DFT results

[r²SCAN on HSE06 geometries] 4H-CSi, point defect Mo_{Si}, 4H polytype, charge +1, spin 1/2, on the quasi-cubic site of Si, about Cs symmetry, nucleus: Si with 4 C at 1.87 to 1.90 Å, 3.08 Å from the atom with the most spin, mean of 2 alike (remark: the isotropic part lacks core polarization): ²⁹Si isotropic hyperfine coupling constant = -46.3 MHz, anisotropic HF interaction constant b for ²⁹Si (defined by A∥ = a + 2b) = -2.68 MHz
[DD-r²SCAN] rhombohedral AlLaO3, F_{O}-v_{La} associate, charge-state-specific ground-state geometry (remark: rough, as the host's stress is far from linear; the supercell may bias an open shell's anisotropy; not checked against measurements): ∂E^f/∂ε_biax, (001) plane, tensile ε > 0, q = -1, EF = VBM = 21 meV/%, dE_f/dε for uniaxial stress ∥ [100] (ε > 0 in tension, q = -1, EF = E_VBM, min. over orientations) = -31 meV/%, strain coefficient of the formation energy (tension positive) for uniaxial loading along [100] with free lateral relaxation, most positive over orientations, charge -1, Fermi level at EV = 45 meV/%
[PBE0-D3(BJ) on r²SCAN+rVV10 geometries] vitreous GeSe2, reaction Se-Se + HCl → Se-Cl + H-Se of one molecule with one Se-Se bond, chosen typical bond 2.35 Å, attacked Se 1×Se + 1×Ge, leaving Se 1×Se + 1×Ge at 96° to the bond (remark: barely checked against measurements; a learned potential made the glass; other bonds change too; probably about 0.2 eV too low, to judge by coupled cluster on molecules; the highest of 2 saddles; the attacked bond doesn't fully break): ETS (vs. free gas + empty glass) = 1.44 eV, transition-state energy above the molecule's lowest state beside the bond = 1.73 eV
[rev-vdW-DF2//r²SCAN+rVV10] H-passivated AlN(0001), except at the reaction site, reaction InCH3(g) + NH2* → NH(InH(CH3))* (insertion in a surface bond) at a surface Al atom, 3/4 ML H, with an H-terminated Al neighbour, 1.00 nm² supercell (remark: not checked against measurements; the surface rearranged as it relaxed): precursor-state adsorption energy before reaction (negative = bound) = -2.22 eV, reaction energy from separated reactants to product = -1.10 eV